First-principles data

Compound	Symmetry	Case	Method	γ_surf [J/m^2]
TiW4As4	I4/m	(100) surface	r²SCAN	1.5